Calculated properties

With Boltzmann equation in r2SCAN, with Ti's mass set to 178.5, we obtain for orthorhombic titanium orthosilicate [Cmmm] (temperature: 300, mass of: Ti, mass: 178.5) a r2SCAN Boltzmann-transport lattice thermal conductivity κ_lat at 300 K, averaged over x, y and z, with the mass of one element artificially changed of 25.00 W/(m K), a phonon thermal conductivity κph in the highest-κ direction at 300 K, from the Boltzmann equation with r2SCAN and a modified mass for one element of 34.86 W/(m K), a lattice thermal conductivity along the least conductive direction at 300 K (BTE, r2SCAN, one element's atomic mass modified) of 19.32 W/(m K), a r2SCAN-BTE phonon thermal conductivity anisotropy factor (highest/lowest direction) at 300 K after changing the atomic mass of one element of 1.80, an isotopically pure average lattice thermal conductivity at 300 K (r2SCAN, BTE, one element's mass changed) of 25.84 W/(m K) and an average phonon linewidth-to-frequency ratio at 300 K from the r2SCAN Boltzmann transport equation with the mass of one element modified of 1.51 %.
Calculations on Mg3ZnS4 [Pmn21] (temperature: 300, mass of: Mg, mass: 65.4) with Boltzmann equation in r2SCAN+rVV10, with Mg's mass set to 65.4 yield a r2SCAN Boltzmann-transport lattice thermal conductivity κ_lat at 300 K, averaged over x, y and z, with the mass of one element artificially changed of 20.89 W/(m K), a phonon thermal conductivity κph in the highest-κ direction at 300 K, from the Boltzmann equation with r2SCAN and a modified mass for one element of 21.67 W/(m K), a lattice thermal conductivity along the least conductive direction at 300 K (BTE, r2SCAN, one element's atomic mass modified) of 20.25 W/(m K), a r2SCAN-BTE phonon thermal conductivity anisotropy factor (highest/lowest direction) at 300 K after changing the atomic mass of one element of 1.07, an isotopically pure average lattice thermal conductivity at 300 K (r2SCAN, BTE, one element's mass changed) of 22.55 W/(m K) and an average phonon linewidth-to-frequency ratio at 300 K from the r2SCAN Boltzmann transport equation with the mass of one element modified of 1.36 %.
Calculations on cubic Sr4GeP4 [P-43n] (temperature: 300, mass of: P, mass: 74.9) with Boltzmann equation in r2SCAN+rVV10, with P's mass set to 74.9 yield a r2SCAN Boltzmann-transport lattice thermal conductivity κ_lat at 300 K, averaged over x, y and z, with the mass of one element artificially changed of 2.04 W/(m K), a phonon thermal conductivity κph in the highest-κ direction at 300 K, from the Boltzmann equation with r2SCAN and a modified mass for one element of 2.04 W/(m K), a lattice thermal conductivity along the least conductive direction at 300 K (BTE, r2SCAN, one element's atomic mass modified) of 2.04 W/(m K), a r2SCAN-BTE phonon thermal conductivity anisotropy factor (highest/lowest direction) at 300 K after changing the atomic mass of one element of 1.00, an isotopically pure average lattice thermal conductivity at 300 K (r2SCAN, BTE, one element's mass changed) of 2.05 W/(m K) and an average phonon linewidth-to-frequency ratio at 300 K from the r2SCAN Boltzmann transport equation with the mass of one element modified of 1.41 %.
Calculations on tetragonal MgInGaTe4 [I-4] (temperature: 300, mass of: Mg, mass: 114.8) with Boltzmann equation in r2SCAN, with Mg's mass set to 114.8 yield a r2SCAN Boltzmann-transport lattice thermal conductivity κ_lat at 300 K, averaged over x, y and z, with the mass of one element artificially changed of 3.19 W/(m K), a phonon thermal conductivity κph in the highest-κ direction at 300 K, from the Boltzmann equation with r2SCAN and a modified mass for one element of 3.33 W/(m K), a lattice thermal conductivity along the least conductive direction at 300 K (BTE, r2SCAN, one element's atomic mass modified) of 3.12 W/(m K), a r2SCAN-BTE phonon thermal conductivity anisotropy factor (highest/lowest direction) at 300 K after changing the atomic mass of one element of 1.07, an isotopically pure average lattice thermal conductivity at 300 K (r2SCAN, BTE, one element's mass changed) of 3.25 W/(m K) and an average phonon linewidth-to-frequency ratio at 300 K from the r2SCAN Boltzmann transport equation with the mass of one element modified of 1.00 %.
Calculations on CuAu-ordered copper indium sulfide [P-4m2] (temperature: 300, mass of: In, mass: 31.0) with Boltzmann equation in r2SCAN, with In's mass set to 31 yield a r2SCAN Boltzmann-transport lattice thermal conductivity κ_lat at 300 K, averaged over x, y and z, with the mass of one element artificially changed of 6.97 W/(m K), a phonon thermal conductivity κph in the highest-κ direction at 300 K, from the Boltzmann equation with r2SCAN and a modified mass for one element of 7.36 W/(m K), a lattice thermal conductivity along the least conductive direction at 300 K (BTE, r2SCAN, one element's atomic mass modified) of 6.19 W/(m K), a r2SCAN-BTE phonon thermal conductivity anisotropy factor (highest/lowest direction) at 300 K after changing the atomic mass of one element of 1.19, an isotopically pure average lattice thermal conductivity at 300 K (r2SCAN, BTE, one element's mass changed) of 7.00 W/(m K) and an average phonon linewidth-to-frequency ratio at 300 K from the r2SCAN Boltzmann transport equation with the mass of one element modified of 3.48 %.
With Boltzmann equation in r2SCAN, with S's mass set to 127.6, we obtain for chalcopyrite copper aluminum disulfide [I-42d] (temperature: 300, mass of: S, mass: 127.6) a r2SCAN Boltzmann-transport lattice thermal conductivity κ_lat at 300 K, averaged over x, y and z, with the mass of one element artificially changed of 9.20 W/(m K), a phonon thermal conductivity κph in the highest-κ direction at 300 K, from the Boltzmann equation with r2SCAN and a modified mass for one element of 9.49 W/(m K), a lattice thermal conductivity along the least conductive direction at 300 K (BTE, r2SCAN, one element's atomic mass modified) of 9.06 W/(m K), a r2SCAN-BTE phonon thermal conductivity anisotropy factor (highest/lowest direction) at 300 K after changing the atomic mass of one element of 1.05, an isotopically pure average lattice thermal conductivity at 300 K (r2SCAN, BTE, one element's mass changed) of 9.27 W/(m K) and an average phonon linewidth-to-frequency ratio at 300 K from the r2SCAN Boltzmann transport equation with the mass of one element modified of 1.50 %.
With Boltzmann equation in r2SCAN, with Cd's mass set to 200.6, we obtain for rhombohedral Cd4Se3S [R3m] (temperature: 300, mass of: Cd, mass: 200.6) a r2SCAN Boltzmann-transport lattice thermal conductivity κ_lat at 300 K, averaged over x, y and z, with the mass of one element artificially changed of 5.26 W/(m K), a phonon thermal conductivity κph in the highest-κ direction at 300 K, from the Boltzmann equation with r2SCAN and a modified mass for one element of 5.31 W/(m K), a lattice thermal conductivity along the least conductive direction at 300 K (BTE, r2SCAN, one element's atomic mass modified) of 5.24 W/(m K), a r2SCAN-BTE phonon thermal conductivity anisotropy factor (highest/lowest direction) at 300 K after changing the atomic mass of one element of 1.01, an isotopically pure average lattice thermal conductivity at 300 K (r2SCAN, BTE, one element's mass changed) of 5.46 W/(m K) and an average phonon linewidth-to-frequency ratio at 300 K from the r2SCAN Boltzmann transport equation with the mass of one element modified of 1.06 %.
Calculations on tetragonal MgHgS2 [P-4m2] (temperature: 300, mass of: Hg, mass: 69.7) with Boltzmann equation in r2SCAN+rVV10, with Hg's mass set to 69.7 yield a r2SCAN Boltzmann-transport lattice thermal conductivity κ_lat at 300 K, averaged over x, y and z, with the mass of one element artificially changed of 2.78 W/(m K), a phonon thermal conductivity κph in the highest-κ direction at 300 K, from the Boltzmann equation with r2SCAN and a modified mass for one element of 3.21 W/(m K), a lattice thermal conductivity along the least conductive direction at 300 K (BTE, r2SCAN, one element's atomic mass modified) of 1.91 W/(m K), a r2SCAN-BTE phonon thermal conductivity anisotropy factor (highest/lowest direction) at 300 K after changing the atomic mass of one element of 1.68, an isotopically pure average lattice thermal conductivity at 300 K (r2SCAN, BTE, one element's mass changed) of 2.81 W/(m K) and an average phonon linewidth-to-frequency ratio at 300 K from the r2SCAN Boltzmann transport equation with the mass of one element modified of 5.48 %.
With Boltzmann equation in r2SCAN, with Be's mass set to 65.4, we obtain for tetragonal CuBe2GaTe4 [I-42m] (temperature: 300, mass of: Be, mass: 65.4) a r2SCAN Boltzmann-transport lattice thermal conductivity κ_lat at 300 K, averaged over x, y and z, with the mass of one element artificially changed of 16.03 W/(m K), a phonon thermal conductivity κph in the highest-κ direction at 300 K, from the Boltzmann equation with r2SCAN and a modified mass for one element of 16.75 W/(m K), a lattice thermal conductivity along the least conductive direction at 300 K (BTE, r2SCAN, one element's atomic mass modified) of 14.60 W/(m K), a r2SCAN-BTE phonon thermal conductivity anisotropy factor (highest/lowest direction) at 300 K after changing the atomic mass of one element of 1.15, an isotopically pure average lattice thermal conductivity at 300 K (r2SCAN, BTE, one element's mass changed) of 16.57 W/(m K) and an average phonon linewidth-to-frequency ratio at 300 K from the r2SCAN Boltzmann transport equation with the mass of one element modified of 0.60 %.
Calculations on FeSi-type OsSi [P213] (temperature: 300, mass of: Os, mass: 101.1) with Boltzmann equation in r2SCAN, with Os's mass set to 101.1 yield a r2SCAN Boltzmann-transport lattice thermal conductivity κ_lat at 300 K, averaged over x, y and z, with the mass of one element artificially changed of 19.77 W/(m K), a phonon thermal conductivity κph in the highest-κ direction at 300 K, from the Boltzmann equation with r2SCAN and a modified mass for one element of 19.77 W/(m K), a lattice thermal conductivity along the least conductive direction at 300 K (BTE, r2SCAN, one element's atomic mass modified) of 19.77 W/(m K), a r2SCAN-BTE phonon thermal conductivity anisotropy factor (highest/lowest direction) at 300 K after changing the atomic mass of one element of 1.00, an isotopically pure average lattice thermal conductivity at 300 K (r2SCAN, BTE, one element's mass changed) of 20.02 W/(m K) and an average phonon linewidth-to-frequency ratio at 300 K from the r2SCAN Boltzmann transport equation with the mass of one element modified of 0.50 %.
With Boltzmann equation in r2SCAN, with Ti's mass set to 140, we obtain for monoclinic Ce5Ti2O12 [C2/m] (temperature: 300, mass of: Ti, mass: 140.0) (remark: without scattering by electrons or spins; metallic, and in good metals electrons carry most of the heat; the lattice part leaves out scattering by electrons, so may be too high) a r2SCAN Boltzmann-transport lattice thermal conductivity κ_lat at 300 K, averaged over x, y and z, with the mass of one element artificially changed of 3.88 W/(m K), a phonon thermal conductivity κph in the highest-κ direction at 300 K, from the Boltzmann equation with r2SCAN and a modified mass for one element of 4.76 W/(m K), a lattice thermal conductivity along the least conductive direction at 300 K (BTE, r2SCAN, one element's atomic mass modified) of 3.19 W/(m K), a r2SCAN-BTE phonon thermal conductivity anisotropy factor (highest/lowest direction) at 300 K after changing the atomic mass of one element of 1.49, an isotopically pure average lattice thermal conductivity at 300 K (r2SCAN, BTE, one element's mass changed) of 3.89 W/(m K) and an a-axis lattice thermal conductivity κ_lat at 300 K with mass substitution on one element (r2SCAN, phonon BTE) of 3.50 W/(m K).
With Boltzmann equation in r2SCAN+rVV10, with Zn's mass set to 24.3, we obtain for rhombohedral Zn2TeSe [R3m] (temperature: 300, grain: 20, mass of: Zn, mass: 24.3) a r2SCAN Boltzmann-transport lattice thermal conductivity κ_lat at 300 K, averaged over x, y and z, with the mass of one element artificially changed of 18.52 W/(m K), a phonon thermal conductivity κph in the highest-κ direction at 300 K, from the Boltzmann equation with r2SCAN and a modified mass for one element of 19.42 W/(m K), a lattice thermal conductivity along the least conductive direction at 300 K (BTE, r2SCAN, one element's atomic mass modified) of 16.71 W/(m K), a r2SCAN-BTE phonon thermal conductivity anisotropy factor (highest/lowest direction) at 300 K after changing the atomic mass of one element of 1.16, an isotopically pure average lattice thermal conductivity at 300 K (r2SCAN, BTE, one element's mass changed) of 19.71 W/(m K) and an average phonon linewidth-to-frequency ratio at 300 K from the r2SCAN Boltzmann transport equation with the mass of one element modified of 0.84 %.